First-principles data

sodium chromium chloride Na2CrCl4 (No. 14); r2SCAN+U; density 2.52 g/cm^3; formation energy ΔEcp relative to the most competing phases 4 meV per atom
PbMgF6 (Fm-3m); r2SCAN; density 4.35 g/cm^3; formation energy ΔEcp relative to the most competing phases 24 meV per atom; cohesion energy 3.96 eV atom⁻¹
lithium cobalt oxide LiCo3O5 (No. 2); r2SCAN+U; density 5.35 g/cm^3; formation energy ΔEcp relative to the most competing phases 70 meV per atom
(PCl3)(POCl3) (No. 2); r2SCAN+D4; density 2.03 g/cm^3; formation energy ΔEcp relative to the most competing phases 6 meV per atom
cesium zinc phosphide CsZnP (No. 194); r2SCAN+rVV10; density 4.58 g/cm^3; formation energy ΔEcp relative to the most competing phases -78 meV per atom; cohesion energy 2.55 eV atom⁻¹
La2PdH3O2 (No. 12); r2SCAN; density 6.22 g/cm^3; formation energy ΔEcp relative to the most competing phases -15 meV per atom; cohesion energy 4.95 eV atom⁻¹
barium rhenium nitride BaReN2 (No. 122); r2SCAN; density 8.69 g/cm^3; cohesion energy 5.24 eV atom⁻¹; Fermi-level density of states 0.43 per eV per atom
CuMnOF2 (No. 5); r2SCAN+rVV10; density 4.64 g/cm^3; formation energy ΔEcp relative to the most competing phases 109 meV per atom; cohesion energy 4.40 eV atom⁻¹
zirconium niobium iodide ZrNbI5 (No. 2); r2SCAN+rVV10; density 5.77 g/cm^3; formation energy ΔEcp relative to the most competing phases 8 meV per atom; cohesion energy 3.75 eV atom⁻¹
niobium ruthenium germanide NbRuGe (No. 62), non-spin-polarized; r2SCAN; density 9.54 g/cm^3; cohesion energy 6.00 eV atom⁻¹; Fermi-level density of states 0.729 per eV per atom
Zr2Cu (I4/mmm); r2SCAN; density 7.05 g/cm^3; formation energy ΔEcp relative to the most competing phases -25 meV per atom; cohesion energy 5.22 eV atom⁻¹; Fermi-level density of states 0.53 per eV per atom
niobium molybdenum oxide NbMo3O11 (No. 8); r2SCAN; density 4.45 g/cm^3; formation energy ΔEcp relative to the most competing phases 23 meV per atom; cohesion energy 5.90 eV atom⁻¹; Fermi-level density of states 0.19 per eV per atom